Calculated properties

compound & space group & case & functional & frequency below which phonons contribute 50% of κL in 100 nm grains [cm⁻¹] & frequency below which phonons contribute 90% of κL in 100 nm grains [cm⁻¹] \\
\hline
In₂SiTe & I4̄2d, #122 & at 600 K & r²SCAN+rVV10 & 40 & 98 \\